Computed values

Formula; Symmetry; Functional; Remark; Mixing energy relative to Sc4Sb3Te and Y4Sb3Te in the Cmmm structure [meV per atom]
ScY3Sb3Te; Amm2, #38; SG4; doubtful: it includes the strain energy of another functional's geometry; 12.54